DFT results

- α-cristobalite SiO2(101) slab bearing 4.9 single silanols (≡Si-OH) per square nanometer of surface, band of the Si-O stretch of OH bonded to Hf and Si (one mode per cell) at the reacting site after the step O-HfCl3* + tBuOH → O-HfCl2(OtBu)* + HCl (earlier: HfCl4 binds at O-H and loses Cl as HCl), in-plane cell area of 1.6 nm²: PBEsol (remark: not checked against measurements; the product may have lower forms; rough, from few k-points) sum of the two in-plane components of the infrared intensity per cell 200 km/mol
- GaN(10-10) surface with each top-layer Ga capped by one NH2 and each top-layer N by one H, band of the bend of NH bonded to Ga and Si (the lower in wavenumber of 2 such; one mode per cell) at the reacting site after the step N-H* + SiMe3(NMe2) → N-SiMe3* + HNMe2, in-plane cell area of 1.0 nm²: r²SCAN+rVV10 (remark: not checked against measurements; the product may have lower forms) surface-normal component of the infrared intensity per cell 2.9 km/mol
- hydroxylated (-111) face of monoclinic-phase HfO2 with singly coordinated OH at 2.3 nm⁻² and bridging OH at 2.3 nm⁻², band of the bend of OH bonded to Hf (one mode per cell) at the reacting site before the step O-H* + MoOCl4 → O-MoOCl3* + HCl, in-plane cell area of 1.3 nm²: PBEsol (remark: not checked against measurements; other bonds also changed, which the equation doesn't show) surface-normal component of the infrared intensity per cell 16 km/mol
- adsorbate-free Si(001)-(2x1), band of the scissor of GeH2 bonded to Ge (mixed with the scissor of GeH2 bonded to two Ge; one mode per cell) at the reacting site after the step Ge2H6(g) → Ge2H5* + H* (at the two atoms of one dimer (bare Si and bare Ge)), in-plane cell area of 2.4 nm²: PBEsol (remark: not checked against measurements; the product may have lower forms) surface-normal component of the infrared intensity per cell 0.0 km/mol